Calculated properties

| compound | symmetry | system | method | remark | result |
|---|---|---|---|---|---|
| LiNiOS | R3m | at 16 GPa | MS2 | - | density of states within about 0.2 eV of the Fermi energy 0.502 states/eV per atom; ⟨vF⟩ 2.917 10⁵ m/s |
| MnVC2 | P-6m2 | -1% uniaxial strain along [0001] | PBE | - | density of states within about 0.2 eV of the Fermi energy 0.384 states/eV per atom; ⟨vF⟩ 2.366 10⁵ m/s |
| Bi2O2Te | I4/mmm | - | PBE | - | density of states within about 0.2 eV of the Fermi energy 0.049 states/eV per atom |
| VTeClBr | Imm2 | - | PBE+D3(BJ) | - | density of states within about 0.2 eV of the Fermi energy 0.542 states/eV per atom; ⟨vF⟩ 2.621 10⁵ m/s; electron spin polarization in an energy window around EF 83.95 %; largest on-site spin moment 1.816 μB |
| CoPtRuMn | P4mm | - | LDA | not the ground state | density of states within about 0.2 eV of the Fermi energy 1.245 states/eV per atom; ⟨vF⟩ 2.454 10⁵ m/s; electron spin polarization in an energy window around EF 8.82 %; largest on-site spin moment 3.120 μB |
| MnCr3Te4 | P2/m | - | WC | - | density of states within about 0.2 eV of the Fermi energy 0.619 states/eV per atom; electron spin polarization in an energy window around EF 16.47 %; largest on-site spin moment 3.628 μB |
| BiCuAu | P4/nmm | - | PBEsol | - | density of states within about 0.2 eV of the Fermi energy 0.364 states/eV per atom |
| CrNbTe4 | - | sheet | PBE | - | density of states within about 0.2 eV of the Fermi energy 0.442 states/eV per atom; electron spin polarization in an energy window around EF -17.67 %; largest on-site spin moment 2.673 μB |
| NbTaSe3 | P2_1/m | - | r²SCAN+rVV10 | - | density of states within about 0.2 eV of the Fermi energy 0.393 states/eV per atom |
| In2CdGeO6 | P-6m2 | under an applied pressure of 10 GPa | r²SCAN+rVV10 | - | density of states within about 0.2 eV of the Fermi energy 0.072 states/eV per atom |
| In2Ag | R3m | +1.5% strain along [11-20], no Poisson relaxation | PBE | - | density of states within about 0.2 eV of the Fermi energy 0.428 states/eV per atom; σ (uniaxial, tension positive) 0.666 GPa |
| MnTaB2 | Amm2 | (010) plane strained biaxially by +0.75% | PW91 | - | density of states within about 0.2 eV of the Fermi energy 0.564 states/eV per atom; ⟨vF⟩ 3.001 10⁵ m/s |
| AuAl2Bi2 | C2/c | +1% uniaxial strain along [001] | PBE | - | density of states within about 0.2 eV of the Fermi energy 0.362 states/eV per atom |
| TaSiC2 | R3m | on the lattice of TiSiC2 | LDA | - | density of states within about 0.2 eV of the Fermi energy 0.364 states/eV per atom; ⟨vF⟩ 3.963 10⁵ m/s |
| PdPtNi2 | C2/m | (001) biaxial strain, ε∥ = -3%, ε⊥ = 0 | WC | - | density of states within about 0.2 eV of the Fermi energy 1.403 states/eV per atom; ⟨vF⟩ 2.735 10⁵ m/s; electron spin polarization in an energy window around EF -64.85 %; largest on-site spin moment 0.748 μB |
| WNbS4 | - | nanosheet, +2.4% equibiaxial in-plane strain | PBE | - | density of states within about 0.2 eV of the Fermi energy 0.416 states/eV per atom; strain energy per atom 15.45 meV per atom; average in-plane stress σ2D (+ tensile, − compressive) 3.425 N/m |
| AlNi | P4/nmm | - | PBEsol | - | density of states within about 0.2 eV of the Fermi energy 0.573 states/eV per atom; ⟨vF⟩ 5.011 10⁵ m/s; Drude ħω_p (rms average over x, y and z) 5.936 eV; ωp (basal plane) 6.136 eV; c-axis Drude plasma frequency 5.514 eV; (ρλ)_avg over directions 7.967 10⁻¹⁶ Ω m² |
| TiMoS3Te | P3m1 | on the lattice of ZrMoS3Te | PBEsol | - | density of states within about 0.2 eV of the Fermi energy 0.560 states/eV per atom |
| PbSiAs2 | P3m1 | - | LDA | - | density of states within about 0.2 eV of the Fermi energy 0.359 states/eV per atom; ⟨vF⟩ 6.317 10⁵ m/s |
| TiOCl | - | nanosheet | AM05 | - | density of states within about 0.2 eV of the Fermi energy 0.497 states/eV per atom |
| GaAlNSb | Pmm2 | - | PBEsol | - | density of states within about 0.2 eV of the Fermi energy 0.320 states/eV per atom; ⟨vF⟩ 7.409 10⁵ m/s |
| Li2IrIn | F-43m | - | PBEsol | - | density of states within about 0.2 eV of the Fermi energy 0.314 states/eV per atom; ⟨vF⟩ 7.960 10⁵ m/s |
| TaMoS4 | P-6m2 | - | rev-vdW-DF2 | - | density of states within about 0.2 eV of the Fermi energy 0.394 states/eV per atom |
| ReSSe | R3m | - | rev-vdW-DF2 | - | density of states within about 0.2 eV of the Fermi energy 0.726 states/eV per atom; ⟨vF⟩ 3.341 10⁵ m/s |